{"compound": "the Wulff shape of rock salt (Fm-3m) GaN", "system": "with water at a chemical potential of -1.5 eV from a free molecule's energy at 0 K, built from the faces (100), (110)", "method": "r2SCAN+rVV10", "remark": "not checked against measurements", "area share of the (100) faces [%]": 0.0, "area share of the (110) faces [%]": 100}
{"compound": "β-Si3N4(0001) with 6.0 NH2 and 6.0 NH per nm²", "system": "reaction N-H* + SiH3Me → N-SiH2Me* + H2 (first ligand exchange), 1.50 nm² cell", "method": "rev-vdW-DF2//r2SCAN+rVV10", "remark": "r2SCAN+rVV10 missed its lab check on barriers", "activation barrier (from the adsorbed state) [eV]": 1.44, "transition-state energy (relative to the separated reactants) [eV]": 1.16, "reverse barrier (from the adsorbed products) [eV]": 1.86, "overall barrier (largest rise from any state to a later one, desorption included) [eV]": 1.44}
{"compound": "B4 ZnO", "system": "P atom occupying an O lattice site (P_{O}), spin magnetic moments of 0 and 1 μB in charge states +3 and +2, respectively, metastable in charge state +3", "method": "DD-r2SCAN", "remark": "the same atoms are lower as another defect; a lower electronic state was found; it has rearranged away from the named sites; one charge is never the lowest (negative U); such values missed their lab check", "relaxation energy (charge +3, from the geometry of charge +2) [eV]": 2.56}
{"compound": "SiO2 on Si0.75Ge0.25(001) strained to Si", "system": "Ge vacancy (charge -2; 6.3 Å into the Si0.75Ge0.25 from the interface; nearest its centre are Si at 1.3 Å, Si at 2.1 Å and Ge at 2.1 Å) in a stack", "method": "PBEsol on HSE06 geometries", "remark": "atoms' shifts narrowly missed their lab check; one small model of the interface; the alloy is an ordered stand-in", "initial-state Si 2p binding-energy shift caused by the defect (mean over 3 atoms 3.9 Å from the defect's centre, the lower in value of 2 sorts there) [eV]": -0.68, "initial-state Si 2p binding-energy shift caused by the defect (one atom 3.9 Å from the defect's centre, the higher in value of 2 sorts there) [eV]": -0.63, "initial-state Si 2p binding-energy shift caused by the defect (one atom 4.3 Å from the defect's centre) [eV]": -0.52}
{"compound": "monoclinic HfO2", "system": "complex formed by a S atom occupying an O lattice site and a Sn atom occupying a Hf lattice site (S_{O}–Sn_{Hf}), charge -1, spin 1/2, on the O site with 3 Hf at a mean 2.08 Å, about C1 symmetry, nucleus: Sn with 4 O at 2.04 to 2.27 Å and 1 S at 2.38 Å, part of the defect and with the most spin", "method": "DD-PBE0 on HSE06 geometries", "remark": "this charge is never the stable one; the isotropic part lacks core polarization", "isotropic ¹¹⁹Sn hyperfine coupling a [MHz]": -21474, "axial ¹¹⁹Sn hyperfine coupling b (A∥ = a + 2b) [MHz]": -68.4}
{"compound": "amorphous In-Ga mixed oxide with a molar In-to-Ga ratio of 1:2", "system": "In atom (bonded to 5 O; 3.75 Å from the defect) at an O vacancy holding one H (charge -1; as H on metal; the missing O was bonded to 3 In and 1 Ga; nearest metals Ga at 1.8 Å, In at 2.2 Å, In at 2.4 Å, In at 2.7 Å and Ga at 2.8 Å)", "method": "r2SCAN", "remark": "such values missed their lab check, which had only other elements; a learned potential made the glass; metals trap two of the electrons, and in HSE06 such forms are almost never as stable as charge +1; includes a lasting rearrangement of the glass", "quadrupole coupling C_Q of ¹¹⁵In [MHz]": 209, "field-gradient asymmetry η": 0.57}
{"compound": "amorphous-phase As2Se3", "system": "reaction As-Se + H2 → As-H + H-Se of one molecule with one As-Se bond, single typical site: bond length 2.42 Å, As under attack with 3 Se neighbors, departing Se with 2 As neighbors and a bond angle of 91°", "method": "transition-state theory on r2SCAN+rVV10", "remark": "not checked against measurements; a learned potential made the glass; the attacked bond doesn't fully break; no tunnelling or back reaction", "log10 of the prefactor in s⁻¹ (including the zero-point term, 900 °C)": 11.7}
{"compound": "wurtzite AlN", "system": "Ni atom occupying an Al lattice site (Ni_{Al}), net charge -2, 1 unpaired e⁻, 1E20 defects/cc, free-carrier scattering omitted", "method": "HSE06 (partly with r2SCAN force constants) + T-matrix and Boltzmann transport", "remark": "the same calculation in r2SCAN missed its lab check on dopants that give free carriers; leaves out scattering by the defect's spin or reorientation; rough, as an atom is too loosely held to be harmonic", "mean phonon-defect scattering rate from the mass change alone (2 THz) [ns⁻¹]": 0.18, "mean phonon-defect scattering rate from the mass change alone (3 THz) [ns⁻¹]": 1.1, "mean phonon-defect scattering rate from the mass change alone (4 THz) [ns⁻¹]": 4.9, "mean phonon-defect scattering rate from the mass change alone (6 THz) [ns⁻¹]": 72, "mean phonon-defect scattering rate from the mass change alone (8 THz) [ns⁻¹]": 54, "mean phonon-defect scattering rate from the mass change alone (12 THz) [ns⁻¹]": 44}
{"compound": "In2O3 with an amorphous structure", "system": "O atom (bonded to 4 In; 3.07 Å from the defect) at an O vacancy (charge 0; the missing O was bonded to 4 In; nearest metals In at 2.0 Å, In at 2.1 Å, In at 2.3 Å, In at 2.8 Å and In at 3.4 Å)", "method": "r2SCAN", "remark": "not checked against measurements; a learned potential made the glass; the structure isn't a minimum in HSE06; it may ionize in a larger cell; with the core hole its sign may differ", "initial-state O 1s binding-energy shift (relative to its element's mean in the defect-free film) [eV]": 0.14, "initial-state O 1s binding-energy shift (relative to the same atom without the defect) [eV]": 0.23}
{"compound": "Al3Sc", "space_group": "Pm-3m, No. 221", "system": "L1_2, 8 GPa constant pressure, shear in the [11-2] direction on the (111) plane, other stress components relaxed, stress and strain referenced to the state under pressure", "method": "r2SCAN", "distance between the Al-Al neighbours that the load stretches most (at 17.5% shear strain) [Å]": 3.105, "distance between the Al-Al neighbours that the load stretches most (at 19.5% shear strain) [Å]": 3.141, "distance between the Al-Al neighbours that the load stretches most (at 21% shear strain) [Å]": 3.168, "distance between the Al-Al neighbours that the load stretches most (at 21.9% shear strain) [Å]": 3.184, "distance between the Al-Al neighbours that the load stretches most (at 22.8% shear strain) [Å]": 3.198, "distance between the Al-Al neighbours that the load stretches most (at 24.5% shear strain) [Å]": 3.227}
{"compound": "Hf0.5Zr0.5O2 (polar orthorhombic Pca2₁) doped with Ho on 18.8% of the cation sublattice and charge-balanced by vacancies on 4.69% of O sites", "system": "zero stress, single Hf13Zr13Ho6O61 SQS, single domain, axis 1 ∥ long axis, axis 3 ∥ P (fluorite reference)", "method": "r2SCAN", "remark": "not checked against measurements; the polar phase is strongly distorted; a more distorted form of the stress-free polar phase is lower", "piezoelectric constant d31 [pm/V]": 1.6, "piezoelectric constant d32 [pm/V]": -1.5, "piezoelectric constant d15 [pm/V]": 2.1, "piezoelectric constant d24 [pm/V]": 9.3}
{"compound": "reaction CoCp(CO)2* → CoCp(CO)* + CO* on Si-terminated CoSi2(111) precovered with 6.1 I per nm²", "system": "surface cell area 1.49 nm²", "method": "optB88-vdW//rev-vdW-DF2", "remark": "the same calculation in rev-vdW-DF2 missed its lab check on clean surfaces' barriers; the layer rearranges into a higher form than its reference, and a lower one may exist; the search may have missed a lower arrangement of the layer; it binds differently on the clean surface", "energy of the transition state less that on the clean surface, both relative to the gas [eV]": 1.52}
{"compound": "InAlP2", "space_group": "P-4m2", "system": "Na on Al's site", "method": "HSE06", "remark": "a charge may not be stable; a further charge may be stable", "highest stable charge [e]": 4}
{"compound": "SiCl4(a) → SiCl3(a) + Cl(a) on Si-terminated Mo3Si(110) predosed to a coverage of 7.4 Br atoms/nm²", "system": "surface cell area 1.35 nm²", "method": "harmonic transition-state theory on rev-vdW-DF2", "remark": "this method missed its lab check on clean surfaces' barriers; the saddle has no imaginary mode on a rigid slab; the layer rearranges into a higher form than its reference, and a lower one may exist; a lower path may have been missed; may be too fast, as any rise to the separated fragments isn't counted", "log10 of the forward rate constant in s⁻¹ (200 °C)": -14.4, "log10 of the forward rate constant in s⁻¹ (300 °C)": -9.8, "log10 of the forward rate constant in s⁻¹ (400 °C)": -6.6, "log10 of the reaction probability per collision from the gas (300 °C, if the layer doesn't block it)": -22.9}
{"compound": "gaseous LuO", "system": "name: lutetium monoxide", "method": "binary-encounter-Bethe (BEB) theory on G0W0 levels//ωB97X-D3(BJ)", "remark": "not checked against measurements", "electron-impact ionization rate coefficient (Maxwellian electrons, kT = 2 eV) [m³/s]": 8.8e-16, "electron-impact ionization rate coefficient (Maxwellian electrons, kT = 3 eV) [m³/s]": 4.3e-15, "electron-impact ionization rate coefficient (Maxwellian electrons, kT = 5 eV) [m³/s]": 1.8e-14, "electron-impact ionization rate coefficient (Maxwellian electrons, kT = 10 eV) [m³/s]": 6.6e-14}
{"compound": "amorphous In-Ga mixed oxide with a molar In-to-Ga ratio of 1:5", "system": "O atom (bonded to 3 Ga; 3.97 Å from the defect) at an O vacancy with two H 4.2 and 7.2 Å away (charge +2; as one H on metal and a hydroxyl; the missing O was bonded to 3 Ga; the metals nearest to the vacant site are Ga at 1.9 Å, Ga at 2.2 Å, Ga at 2.3 Å, Ga at 3.0 Å and Ga at 3.0 Å)", "method": "LAK on r2SCAN geometries", "remark": "such values missed their lab check; a learned potential made the glass", "quadrupole coupling C_Q of ¹⁷O [MHz]": 2.96}
{"compound": "gas-phase dissociative electron attachment e⁻ + LaCl2(OEt) → LaCl(OEt)⁻ + Cl", "method": "CCSD(T)//ωB97X-D3(BJ)", "remark": "not checked against measurements", "thermochemical threshold energy at 0 K [eV]": 4.16}
{"compound": "MgZnO2", "space_group": "Pmc2_1, No. 26", "system": "Sn atom occupying a Zn lattice site (Sn_{Zn}), alloy with an ordered atomic arrangement", "method": "G0W0@r2SCAN + r2SCAN relaxation energies", "remark": "an unsure finite-size correction; the host's gap may be too narrow; not converged with the cell's size; not checked against measurements", "transition level above valence band (+2/+1) [eV]": 3.25}
{"compound": "hexagonal wurtzite Al0.75Sc0.25N with compensating cation and N vacancies at sublattice site fractions of 2.08% and 2.08% respectively", "system": "zero stress, one Al35Sc12N47 SQS supercell, coherent switching path through the planar layered-hexagonal structure", "method": "PBEsol", "spontaneous polarization (half the charge switched along c) [μC/cm²]": 101.9}
{"compound": "Ge(110), with one H on each top Ge atom", "system": "etch step (*Ge)(*GeH)2GeH + Br(g) → (*Ge)(*GeH)2Ge• + HBr(g) (Br• taking H), 1.36 nm² cell", "method": "rev-vdW-DF2//r2SCAN+rVV10", "remark": "r2SCAN+rVV10 missed its lab check on barriers; a barrierless path may exist; a higher saddle may lie on the way; a lower path may exist; other bonds change too; semilocal DFT tends to lower or remove radicals' barriers; the etchant has already bound at the start; the saddle covers only a later part of the step; the saddle may be that of another motion; without the halogen atom's spin-orbit coupling", "transition-state energy (relative to the separated reactants) [eV]": -0.97}
{"compound": "O-deficient, Eu-doped monoclinic HfO2 (P21/c), 18.8% of cation sites holding Eu and 4.69% of O sites empty for charge neutrality", "system": "fully relaxed Hf26Eu6O61 supercell, one special quasi-random structure", "method": "PBEsol", "mean static permittivity (at fixed strain)": 18.0, "lowest principal static permittivity (at fixed strain)": 15.9, "middle principal static permittivity (at fixed strain)": 18.6, "highest principal static permittivity (at fixed strain)": 19.6}
{"compound": "Ga2O3 with an amorphous structure", "system": "Ga atom (bonded to 4 O; to 5 O without the defect; 3.56 Å from the defect) at interstitial H (charge -1; as a hydroxyl; nearest metals Ga at 2.4 Å, Ga at 2.4 Å, Ga at 2.9 Å, Ga at 3.3 Å and Ga at 3.4 Å)", "method": "LAK on r2SCAN geometries", "remark": "such values missed their lab check; a learned potential made the glass; metals trap two of the electrons; includes a lasting rearrangement of the glass", "quadrupole coupling C_Q of ⁷¹Ga [MHz]": 7.0}
{"compound": "SiH3CH3* ⟶ CH3* + SiH3* on Ni/Si-terminated NiSi(111) with a CH2CHCH2 areal density of 1.7 per nm²", "system": "surface cell area 1.16 nm²", "method": "RPBE//rev-vdW-DF2", "remark": "not checked against measurements", "reaction energy (each species adsorbed separately) [eV]": -1.07}
{"compound": "gaseous InMe3(NMe3)", "system": "name: trimethyl(trimethylamine)indium", "method": "binary-encounter-Bethe (BEB) theory on G0W0 levels//ωB97X-D3(BJ)", "remark": "not checked against measurements", "electron-impact ionization rate coefficient (Maxwellian electrons, kT = 2 eV) [m³/s]": 8.6e-16, "electron-impact ionization rate coefficient (Maxwellian electrons, kT = 3 eV) [m³/s]": 6.1e-15, "electron-impact ionization rate coefficient (Maxwellian electrons, kT = 5 eV) [m³/s]": 3.7e-14, "electron-impact ionization rate coefficient (Maxwellian electrons, kT = 10 eV) [m³/s]": 1.9e-13}
{"compound": "S diffusion along a Σ9 symmetric tilt grain boundary in bcc Mo with (114) boundary plane and [1-10] tilt axis", "method": "r2SCAN", "remark": "this method missed its lab check", "energy of the substitutional S above the most stable state of S there [eV]": 0.38, "energy of the pair of substitutional S and a vacancy on Mo sites above the most stable state of S there [eV]": 1.89, "energy of the S interstitial or interstitialcy above the most stable state of S there [eV]": 0.00}
{"compound": "O-deficient site (V_O) with added S close to the a-HfO2/a-In3GaZn2O8 interface", "system": "0.1 Å from interface 1 on the amorphous HfO2 side", "method": "HSE06", "remark": "one site in one model; a lower state of another sort isn't counted; a lower structure may be missing; includes a wider rearrangement of the stack; not checked against measurements", "binding energy (positive if bound) relative to a free S atom (Fermi level at the VBM of amorphous In3GaZn2O8) [eV]": 7.22, "binding energy (positive if bound) relative to a free S atom (Fermi level at mid-gap of amorphous In3GaZn2O8) [eV]": 2.70}
{"compound": "polar o-phase (Pca21) Hf0.5Zr0.5O2 (111) layer between two grounded Rh (111) contacts", "system": "6 cation planes thick, ordered alloy, fcc Rh strained to fit the film, abrupt single-domain model, polarization counted from cubic fluorite, with 1/2 O added for each outermost cation at its top interface, polarized toward the top interface", "method": "PBEsol on r2SCAN+rVV10 geometries", "remark": "not checked against measurements", "shift of the top interface's electron barrier from the stoichiometric interface's [eV]": 0.60}
{"compound": "Si2N2O", "space_group": "Cmc21", "system": "vanadium (V, which isn't a vacancy) on Si's site, net spin 1 μB at charge 0 and 2 μB at charge -1", "method": "DD-r2SCAN", "remark": "such barriers missed their lab check, and real ones can be far lower", "classical capture barrier from the configuration-coordinate curves (hole capture at charge -1) [eV]": 2.01, "Marcus capture barrier (hole capture at charge -1) [eV]": 1.83}
{"compound": "atomic N adsorbed on α-quartz SiO2(0001) with 9.7 F per nm²", "system": "coverage 0.70 per nm²", "method": "HSE06-D3//r2SCAN+rVV10", "remark": "not checked against measurements; at best metastable, as a reacted form is lower in r2SCAN+rVV10", "adsorption energy (negative if bound) [eV]": -0.06, "adsorption energy (against half a free N2 molecule) [eV]": 4.84}
{"compound": "1L MgCl2 on 1L ZrS2 with parallel alignment and AbC-AbC stacking order", "system": "anion positions in capital letters, lowest plane first, strained to remove the lattice mismatch", "method": "optB86b-vdW", "remark": "not checked against measurements", "valence band maximum relative to the vacuum above [eV]": -6.441, "conduction band minimum relative to the vacuum above [eV]": -5.365}
{"compound": "Cu substituting for Co at the coincidence interface of B20 CoSi(001) with Ta-terminated WC-type TaN(0001)", "system": "substituting for Co 1.9 Å from the interface plane, one solute atom per 1.54 nm², matched at 8:21 surface cells, rotated by 0°, TaN strained by -0.5% and -1.5%", "method": "r2SCAN", "remark": "not checked against measurements; an idealized interface, with no sites tried inside the TaN; r2SCAN probably overstates its magnetism; the host has moments that may be an artifact; the interface was relaxed in a higher electronic state", "segregation energy from a substitutional site in bulk CoSi (negative if bound) [eV]": -0.37}
{"compound": "added Li atom in a-TaC", "system": "relaxed from the largest voids, site-averaged", "method": "PBEsol on r2SCAN geometries", "remark": "not checked against measurements; a learned potential made the glass; the glass settled further at some sites; an estimate, as the glass settled further at some sites", "solution energy (against bulk Li) [eV]": -1.16}